HfCl4 + BBr3 → HfBrCl3 + BBr2Cl (gas-phase ligand exchange)
functional: ωB97X-D3(BJ)
Hf-Br distance (new bond in the first product): 2.46 Å
Hf-Br Mayer bond order (new bond in the first product): 1.16
Hirshfeld charge on the Hf in the first product: 0.62 e
B-Cl distance (new bond in the second product): 1.73 Å
B-Cl Mayer bond order (new bond in the second product): 1.36
Hirshfeld charge on the B in the second product: 0.11 e